Computed values

Pb2Zn2S3Te [Pm] by r2SCAN → calculated band gap 1.9 eV
SnGe5 [P-4m2, #115] by HSE06 → formation energy 0.0 eV/atom
TaV2SiC4 [P3m1], +2% biaxial strain in the (10-10) plane by TM → density of states within about 0.2 eV of the Fermi level 0.609 states/eV per atom
scandium monogermanide (ScGe) [Pnma, #62] by WC (remark: doubtful: it includes the strain energy of another functional's geometry) → formation energy -0.9 eV/atom
ZrPdNiGe [F-43m, #216] by r2SCAN → density of states within about 0.2 eV of the Fermi level 0.460 states/eV per atom, mean Fermi velocity 4.295 10⁵ m/s
IrCu3Al2 [Cmmm, #65] by LDA (VWN) → density of states within about 0.2 eV of the Fermi level 0.443 states/eV per atom
Al2PAs [P3m1], +1.5% uniaxial strain along [0001] by GFN1-xTB (tight binding) → energy relative to the unstrained cell 1.820 meV/atom, uniaxial stress, positive in tension 1.802 GPa
Sn2SiGe3 [Cm, #8] by PBEsol+SOC → density of states within about 0.2 eV of the Fermi level 0.031 states/eV per atom